According to r2SCAN, C at a vacancy of Pt near Pt on Si's site in platinum silicide (Pnma) (remark: not checked against measurements; the crystal distorts easily, so it may depend on the cell; may depend on the cell's size) has a formation energy referenced to C substituting for Si of -1.32 eV.

At the r2SCAN-D4//ωB97X-D3(BJ) level, an intermediate of the gas-phase ligand exchange Ta((CH3)3CN)(N(CH3)2)3 + Al(CH3)2Cl → Ta((CH3)3CN)(N(CH3)2)2Cl + Al(N(CH3)2)(CH3)2 (singlet, with both the old and the new bonds) (remark: not checked against measurements) shows an enthalpy relative to the separated reactants at 298 K of -142.7 kJ/mol.

According to r2SCAN+rVV10, Co at an interstitial site (Coᵢ) in 2H-molybdenum ditelluride (remark: this charge state isn't settled) has a Co–Mo nearest-neighbour bond length for charge +1 of 2.36 angstrom.

At the r2SCAN+rVV10 level, Rh_4 cluster on the clean RuAl(110) surface (lowest form found, unreacted with the surface) (remark: this method missed its lab check; a larger cell may hold a lower, longer shape; the program warned about an electronic state; the slab's magnetism may be an artefact) shows an energy released per atom when isolated adatoms aggregate into the cluster (positive if exothermic) of 0.23 eV and a reaction energy for cluster(N) → cluster(N−1) + isolated adatom, all adsorbed of 0.15 eV.

According to PBEsol on HSE06 geometries, Cu at an interstitial site complexed with a Mg substitutional on Al (Cuᵢ–Mg_Al) in α-alumina (charge -1, spin 1/2, about C3 symmetry, nucleus: Mg with 6 O at 1.91 to 2.20 Å, part of the defect, 2.48 Å from the atom with the most spin) (remark: this charge is never the stable one; the isotropic part lacks core polarization) has a ²⁵Mg Fermi contact term a_iso of -1.32 MHz and an anisotropic ²⁵Mg hyperfine coupling constant b (A∥ = a + 2b) of -0.06 MHz.

At the dielectric-dependent range-separated hybrid r2SCAN level, a single F adatom on 2% biaxially tensile-strained freestanding monolayer 2H-WSe₂ shows a most positive stable charge state of 1 e and a lowest accessible stable charge state q of -1 e.

According to optB88-vdW on rev-vdW-DF2 geometries, an ordered monolayer of the alcohol C4H10O (R-OH → RO* + H*, R = butyl, H* on a surface anion) on uncoated rutile-phase SnO₂(110) (3.11 molecules per nm², 2 per cell) (remark: this kind of calculation missed its lab check; sensitive to the slab's thickness; such changes were mostly too negative) has a surface-dipole contribution to the work function change on coating (vacuum-level step, no band bending) of -1.27 eV.

According to binary-encounter-Bethe (BEB) theory on G0W0 levels//ωB97X-D3(BJ), gaseous PMe2(NCO) (name: (isocyanato)dimethylphosphine) (remark: not checked against measurements) has a total electron impact ionisation cross-section at 10 eV of 0.154 Å², a total electron impact ionisation cross-section at 12 eV of 0.606 Å², a total electron impact ionisation cross-section at 15 eV of 1.75 Å², a total electron impact ionisation cross-section at 20 eV of 4.83 Å², a total electron impact ionisation cross-section at 30 eV of 9.49 Å² and a total electron impact ionisation cross-section at 50 eV of 13.4 Å².

According to optB88-vdW on rev-vdW-DF2 geometries, an ordered monolayer of the phosphonic acid C12H27O3P (R-PO(OH)2 → RPO3H* + H*, R = dodecyl, H* on a surface anion) on bare tetragonal SrTiO3(001), TiO2-ended (4.95 molecules per nm², 3 per cell) (remark: not checked against measurements; a proton has passed between the heads, so the equation gives their average form) has a monolayer formation energy per molecule from the uncoated substrate and the vapor (negative values favorable) of -3.96 eV.

At the r2SCAN level, substitutional Ta on the Al sublattice at the Σ5 (310)/[001] STGB in θ-CuAl₂ (one solute atom per 0.91 nm²) (remark: not checked against measurements) shows a Rice-Wang ΔW_sep per solute, most favorable free-surface site on either side of the fracture (< 0 embrittling) of 0.23 eV, a solute-induced change in work of separation, with the solute at its most stable site on either fracture surface of 0.04 J/m^2 and a surface binding energy of the solute with respect to a substitutional site in bulk CuAl₂, most stable site on either fracture surface, negative for binding of -0.17 eV.

At the r2SCAN+rVV10//rev-vdW-DF2 level, the surface reaction (CH₃)₂NNH₂(ads) → N(CH₃)₂(ads) + NH₂(ads) on CH₂CHCH₂-covered Ru(0001) (2.9 CH₂CHCH₂ per nm²) (1.02 nm² cell) (remark: the same calculation in rev-vdW-DF2 missed its lab check on clean surfaces' barriers; any barrier to entering the layer is left out) shows an ETS relative to the gas-phase reactant of -0.83 eV.

According to PBEsol + Landauer transport, the Σ7(321)[1̄11] symmetric tilt GB of CsCl-type NiAl with P replacing Ni (1.09 solute atoms per nm²) (remark: the same calculation in r2SCAN missed its lab check on pure metals' clean boundaries; may not be converged) has a RA_doped − RA_clean of 0.199 fΩ m², an AR of 0.908 fΩ m², a mean electron reflectance of 48.8 % and an area-normalized Landauer conductance of 0.5369 ×10¹⁵ S/m².

According to r2SCAN-D4/SMD//B3LYP-D4, NH₄⁺-assisted Si–N cleavage by aqueous HF₂⁻ in the Si(CH₂SiH₃)(OH)₂-NHSiH₃ model of SiCN (3 further explicit waters, etchant at 1 mol/L, its parts already together, associative path) (remark: this method missed its lab check; ωB97M-V's Si-N barriers are far below those from measured etch rates) has a Gibbs free energy barrier at 25 °C (largest rise from the reactants or any preceding minimum) of 51.7 kJ/mol and a log10 of the reaction rate per bond in 1/s from the Eyring equation at 25 °C with the preassociated etchant complex at 1 M of 3.7.

At the r2SCAN-D4//ωB97X-D3(BJ) level, the addition reaction MoOCl₃ + HI → Mo(OH)Cl₃I in the gas phase (remark: not checked against measurements) shows a ΔHr(T = 298 K) of -12.6 kJ/mol.

At the r2SCAN level, an H atom (neighbours Ga at 1.56 Å (which has 3 O), Zn at 1.96 Å (4 O), Zn at 2.07 Å (5 O); nearest O at 2.53 and 2.56 Å) at an O vacancy holding two H (charge +2; as one H on metal and a hydroxyl; the missing O was bonded to 2 Ga and 2 Zn; nearest metals Zn at 1.5 Å, Ga at 1.9 Å, Zn at 2.2 Å, Ga at 2.3 Å and Ga at 3.3 Å) in amorphous indium gallium zinc oxide with an atomic ratio of In:Ga:Zn = 1:3:2 (remark: such values missed their lab check, which had only other elements; a learned potential made the glass) shows a ²H quadrupolar coupling constant (C_Q) of 0.081 MHz and an asymmetry parameter of the nuclear quadrupole interaction of 0.29.

At the HSE06 on r2SCAN geometries level, the nearest metal to an H on metal at an O vacancy holding one H (charge -1; with two electrons trapped on metals) in amorphous indium gallium zinc oxide with an atomic ratio of In:Ga:Zn = 2:1:2 (remark: such values missed their lab check; a learned potential made the glass; most sites may ionize in a larger cell; some sites include a lasting rearrangement of the glass; most sites are probably less stable than at charge +1) shows a mean abs(C_Q) of ⁷¹Ga for 7 sites with Ga as that atom of 20.3 MHz, an absolute ⁷¹Ga C_Q (lowest of 7 sites where that metal is Ga) of 12.6 MHz, a ⁷¹Ga nuclear quadrupole coupling constant C_Q (largest absolute value, 7 sites with Ga in that position) of 26.8 MHz, a 1σ spread of the ⁷¹Ga NQCC (C_Q, absolute value) across 7 Ga-occupied sites of 4.8 MHz, a mean absolute value of the quadrupole coupling C_Q of ⁷¹Ga at the 4 sites bonded to 3 O atoms and 1 H atoms of 21.2 MHz and a mean absolute value of the quadrupole coupling C_Q of ⁷¹Ga at the 3 sites bonded to 4 O atoms and 1 H atoms of 19.2 MHz.